DFT results

According to rev-vdW-DF2, the band of the O-H stretch of weakly hydrogen-bonded OH bonded to Si (one mode per cell) at the reacting site after the step O-H* + SiMe2(NMe2)2 → O-SiMe(NMe2)2* + CH4 on SiO₂(101) (α-cristobalite, 4.9 single silanols/nm²) (1.6 nm² cell) (remark: such values missed their lab check in r2SCAN+rVV10; the product may have lower forms) has a harmonic wavenumber of 3581 cm-1.
According to PBEsol at r²SCAN's lattice, the carbon-zinc pair (C(Si)–Zn(Si)) in diamond cubic Si in Fd3̄m, No. 227 (charge 0, C3v symmetry, local vibrational mode: the highest of 2, 2-fold degenerate) (remark: another spin is lower in r2SCAN) has a harmonic wavenumber (64-site cell, one k-point) of 654 cm-1.